{"formula": "(110)-oriented tetragonal CuNiV2 surface", "sg": "P4/mmm, #123", "case": "3.5-Å-thick slab", "xc": "LDA", "WF [eV]": 4.46}
{"formula": "(11-20)-oriented rhombohedral Co3Ni surface", "sg": "R-3m, #166", "case": "6.1-Å-thick slab", "xc": "r2SCAN+rVV10", "calculated bandgap energy [eV]": 0.00}
{"formula": "(100)-oriented monoclinic HfLaN3Nb surface", "sg": "P21/m, #11", "case": "5.6-Å-thick slab", "xc": "HSE06", "D(E) averaged from about 0.2 eV below to about 0.2 eV above E_F [states/eV per atom]": 0.313}
{"formula": "trigonal Hf2Te6Ti", "sg": "P-31m, #162", "xc": "PET-OMat-S (machine-learned potential)", "remark": "doubtful: it includes the strain energy of another functional's geometry", "alloy formation enthalpy from the P-3m1 parent compounds TiTe2 and HfTe2 [meV atom⁻¹]": 11.06}
{"formula": "monoclinic BaO3Sb", "sg": "C2/m, #12", "xc": "PBEsol", "volume [Å³ per atom]": 15.1}
{"formula": "(100)-oriented tetragonal As3Pd4Sr2 surface", "sg": "I-4m2, #119", "case": "6.4-Å-thick slab", "xc": "r2SCAN", "specific surface energy [J/m²]": 1.09}
{"formula": "(010)-oriented monoclinic CGe4Sn surface", "sg": "Cm, #8", "case": "7.6-Å-thick slab", "xc": "EV93", "electron affinity (EA) [eV]": 3.85}
{"formula": "fluorite-type PtSn2", "sg": "Fm-3m", "case": "Al substituting for Sn, 1 in 16", "xc": "r2SCAN+SOC", "remark": "doubtful: it includes the strain energy of another functional's geometry", "ΔE_sub [eV]": -0.78}
{"formula": "Sc2Ru3Co", "sg": "R-3m", "case": "Ni substituting for Co, 1 in 4", "xc": "PBEsol+DMFT", "maximum dynamically screened moment of a d shell in the paramagnetic state [μB]": 0.378, "maximum instantaneous local moment of a d shell [μB]": 1.533}
{"formula": "A15 AlNb3", "sg": "Pm-3n, #223", "case": "lead substitutional on niobium (Pb(Nb)), 1 of 24 replaced", "xc": "MACE-MPA-0 (machine-learned potential)", "ΔE_sub [eV]": 1.05}
{"formula": "(110)-oriented chalcopyrite As2BeGe surface", "case": "11.4-Å-thick slab", "xc": "MACE-MPA-0 (machine-learned potential)", "specific surface energy [J/m²]": 0.69}
{"formula": "(110)-oriented tetragonal HgSe2Zn surface", "sg": "I-42d, #122", "case": "4.2-Å-thick slab", "xc": "N12-SX", "IP [eV]": 5.96}
{"formula": "SrAuBi", "sg": "P63/mmc", "case": "As substituting for Bi, 1 in 8", "xc": "r2SCAN", "calculated E_LUMO − E_HOMO [eV]": 0.000}
{"formula": "tetragonal CuRhSi2Zr", "sg": "I-4m2, #119", "xc": "PET-MAD-S 1.6 (machine-learned potential)", "lowest q = 0 optical phonon frequency ν_opt (minus sign if imaginary) [1/cm]": 137.0}
{"formula": "rhombohedral Nb7Pt", "sg": "R-3m, #166", "xc": "HSE06", "D(E) averaged from about 0.4 eV below to about 0.4 eV above E_F [states/eV per atom]": 0.592}
{"formula": "Rb2Sn2O3", "sg": "R-3m", "case": "Bi substituting for Sn, 25% Bi", "xc": "PBEsol", "remark": "doubtful", "total spin magnetic moment of the cell [μB]": 0.264, "largest on-site spin moment [μB]": 0.042}
{"formula": "rhombohedral Ru4V3Zn", "sg": "R-3m, #166", "xc": "PET-OMat-S (machine-learned potential)", "remark": "without LO-TO splitting", "highest optical phonon frequency at Γ [1/cm]": 244}
{"formula": "triclinic HfN8Nb5Ta2", "sg": "P1, #1", "case": "neutral nitrogen vacancy (V(N)) (site 1 of 8), 32-atom host supercell", "xc": "GAM", "D(E) averaged from about 0.4 eV below to about 0.4 eV above E_F [states/eV per atom]": 0.286}
{"formula": "orthorhombic Co3CuNiRu3", "sg": "Pmm2, #25", "xc": "PET-OMat-S (machine-learned potential)", "alloy formation enthalpy from the Pmm2 parent compounds Ru3Co3Cu2 and Ru3Co3Ni2 [meV atom⁻¹]": 4.000}
{"formula": "Cs2NiCl5", "sg": "I4mm", "xc": "PBEsol", "harmonic average of the effective mass of holes over crystal directions [m0]": 1.871}
{"formula": "trigonal Hf3N4Sc2", "sg": "P-3m1, #164", "xc": "PBEsol", "D(E) averaged from about 0.4 eV below to about 0.4 eV above E_F [states/eV per atom]": 0.328}
{"formula": "orthorhombic Ge6Mo2NbSi2W", "sg": "Imm2, #44", "xc": "PBEsol", "volume [Å³ per atom]": 14.7}
{"formula": "(110)-oriented tetragonal COTi4 surface", "sg": "I41md, #109", "case": "9.9-Å-thick slab", "xc": "r2SCAN", "⟨d_NN⟩ [angstrom]": 2.067, "geometric slab thickness excluding atomic radii [angstrom]": 8.901, "minimum interatomic distance [angstrom]": 1.979}
{"formula": "rhombohedral S2Se2TaW", "sg": "R3m, #160", "case": "arsenic substitutional on sulfur (As(S)) (next to 3 W), 25% As-doped", "xc": "LDA", "D(E) averaged from about 0.4 eV below to about 0.4 eV above E_F [states/eV per atom]": 0.553}
{"formula": "(100)-oriented tetragonal AlIr4 surface", "sg": "I4/m, #87", "case": "9.0-Å-thick slab", "xc": "r2SCAN", "specific surface energy [J/m²]": 3.21}
{"formula": "V3C2", "sg": "Cmcm", "xc": "PBEsol", "D(E) averaged from about 0.2 eV below to about 0.2 eV above E_F [states/eV per atom]": 0.482, "G_H [GPa]": 179.3, "Young's modulus (Voigt–Reuss–Hill average) [GPa]": 447.4, "Poisson's ratio (Voigt–Reuss–Hill average)": 0.247, "speed of sound (longitudinal, polycrystalline) [km/s]": 9.304, "polycrystalline shear wave velocity [km/s]": 5.390}
{"formula": "tetragonal BNbV", "sg": "I4/mmm, #139", "xc": "optB88-vdW", "D(E) averaged from about 0.2 eV below to about 0.2 eV above E_F [states/eV per atom]": 0.472}
{"formula": "Ra2ZrO4", "sg": "I4/mmm", "case": "neutral Ra vacancy, 35-atom cell", "xc": "HSE06", "calculated maximum bandgap in the neighbourhood of the Fermi energy [eV]": 3.908, "calculated E_LUMO − E_HOMO [eV]": 0.261, "total spin magnetic moment of the cell [μB]": 2, "largest on-site spin moment [μB]": 0.385}
{"formula": "In5GaP5As", "sg": "Cm", "xc": "r2SCAN+D3(BJ)-ATM", "calculated maximum bandgap in the neighbourhood of the Fermi energy [eV]": 0.963, "calculated E_LUMO − E_HOMO [eV]": 0.963}
{"formula": "hexagonal GdInO3", "sg": "P63cm, #185", "case": "zinc substitutional on indium (Zn(In)), 1 of 6 replaced", "xc": "PBEsol", "total spin magnetic moment of the cell [μB]": 41, "largest on-site spin moment [μB]": 6.852}
{"formula": "monoclinic Fr2Se3", "sg": "Cc, #9", "case": "neutral interstitial helium atom (He(i)), Se-rich case, periodic cell with 30 atoms", "xc": "PET-MAD-S 1.6 (machine-learned potential)", "E_f [eV]": 0.32}
{"formula": "monoclinic As2B5N3", "sg": "Cm, #8", "case": "antimony substitutional on arsenic (Sb(As)) (site 1 of 2), 1 of 6 replaced", "xc": "LDA", "remark": "doubtful: it includes the strain energy of another functional's geometry", "ΔE_sub [eV]": 3.12}